Simulation summary

Within r2SCAN+rVV10, the (110) Pa$_2$SbTe surface (space group Fm$\bar{3}$m, No. 225) is found to have a surface energy σ of 1.21 J/m².

Within r2SCAN, the (100) Sn$_2$Pt$_2$Ac surface (space group I4/mmm, No. 139) is found to have a surface energy σ of 0.96 J/m².

Within r2SCAN+rVV10, the (001) BiPa$_3$ surface (space group I4/mmm, No. 139) is found to have a surface energy σ of 1.59 J/m².

Within r2SCAN, the (001) surface of LaOsGe (space group P4/nmm) is found to have a surface energy σ of 0.42 J/m².

the (10$\bar{1}$0) Pt$_2$Si$_3$ surface (space group P6$_3$/mmc, No. 194) was studied in r2SCAN, where its surface energy σ equals 1.14 J/m².

the (0001) Bi$_3$LiO$_6$ surface (space group R3, No. 146) was studied in r2SCAN+rVV10 (remark: may be polar), where its surface energy σ equals 0.77 J/m².

Within r2SCAN+rVV10, the (10$\bar{1}$0) CuYCaI$_6$ surface (space group P312, No. 149) (remark: perhaps lowered by a distortion) is found to have a surface energy σ of 0.20 J/m².

Within r2SCAN+rVV10, the (001) surface of CsPt5GaP2 (space group P4/mmm) (another cut) is found to have a surface energy σ of 0.85 J/m².

Within r2SCAN+D4, the (0001) AlGeS surface (space group R$\bar{3}$m, No. 166) is found to have a surface energy σ of 0.10 J/m².

Within r2SCAN+rVV10, the (110) HfPbO$_4$ surface (space group P$\bar{4}$2$_1$m, No. 113) is found to have a surface energy σ of 1.32 J/m².

Within r2SCAN, the (100) surface of SrYNi4 (space group F-43m) (another cut) is found to have a surface energy σ of 1.18 J/m².

Within r2SCAN+rVV10, the (111) CsCl-type RhZr surface is found to have a surface energy σ of 1.99 J/m².

Within r2SCAN, the (0001) surface of PdGe2Te3Se (space group R-3m) is found to have a surface energy σ of 0.04 J/m².

Within r2SCAN, the (110) Rh$_2$ScCa surface (space group Fm$\bar{3}$m, No. 225) is found to have a surface energy σ of 1.28 J/m².

the (21$\bar{3}$1) Chevrel phase Mo$_6$CaS$_8$ surface was studied in r2SCAN (remark: perhaps lowered by a distortion), where its surface energy σ equals 0.60 J/m².

the (001) Ni$_6$Ac$_2$La$_3$Si$_6$ surface (space group I4/mmm, No. 139) (spin-paired calculation) was studied in r2SCAN+rVV10, where its surface energy σ equals 0.53 J/m².

Within r2SCAN, the (10-10) surface of TiS (space group P-6m2) is found to have a surface energy σ of 1.78 J/m².

The (11-2) surface of Li2TiCl6 (space group C2/m) was studied in r2SCAN+rVV10, where its surface energy σ equals 0.19 J/m².

the (103) Ac$_2$PoO$_2$ surface (space group I4/mmm, No. 139) was studied in r2SCAN+rVV10, where its surface energy σ equals 0.79 J/m².

Within r2SCAN, the (010) LaCaGe$_3$ surface (space group Cmcm, No. 63) is found to have a surface energy σ of 0.53 J/m².

Within r2SCAN, the (112) Ga$_3$AuBa surface (space group I4mm, No. 107) is found to have a surface energy σ of 0.72 J/m².

the (102) CuHfSiAs surface (space group P4/nmm, No. 129) was studied in r2SCAN, where its surface energy σ equals 1.36 J/m².

Within r2SCAN+rVV10, the (001) surface of demicheleite-(Br) (bismuth sulfobromide) (space group Pnma, No. 62) is found to have a surface energy σ of 0.33 J/m².

the (0001) Zr$_4$LiSe$_5$ surface (space group R3m, No. 160) was studied in r2SCAN, where its surface energy σ equals 0.53 J/m².

Within r2SCAN+rVV10, the (121) Au$_4$Sc surface (space group I4/m, No. 87) is found to have a surface energy σ of 1.50 J/m².

Within r2SCAN, the (101) θ-copper dialuminide surface (space group I4/mcm, No. 140) is found to have a surface energy σ of 1.22 J/m².

the (112) Ag$_2$SrSi$_2$ surface (space group I4/mmm, No. 139) was studied in PBE, where its surface energy σ equals 0.79 J/m².

Within r2SCAN+rVV10, the (100) surface of ThTe (thorium monotelluride) (space group Fm$\bar{3}$m, No. 225) is found to have a surface energy σ of 0.68 J/m².

the (001) PdZr$_2$H$_2$ surface (space group I4/mmm, No. 139) was studied in PBE, where its surface energy σ equals 1.79 J/m².

The (10-12) surface of BaCuSb (space group P63/mmc) was studied in r2SCAN, where its surface energy σ equals 0.63 J/m².

the (100) PbPdTi surface (space group F$\bar{4}$3m, No. 216) was studied in r2SCAN+rVV10, where its surface energy σ equals 1.64 J/m².

Within r2SCAN+rVV10, the (11-1) surface of K2Zn3O4 (space group C2/c) is found to have a surface energy σ of 0.85 J/m².